Hg5STe4 (Imm2) by PET-OMat-S+D3(BJ) (machine-learned potential) => Hill shear modulus 12.39 GPa, polycrystalline Young's modulus (Hill) 33.70 GPa, Hill-averaged Poisson ratio 0.360, longitudinal sound velocity vl (polycrystalline) 2.706 km s⁻¹, transverse wave speed cT in a polycrystalline solid 1.264 km s⁻¹, elastic Debye temperature θD 131.9 K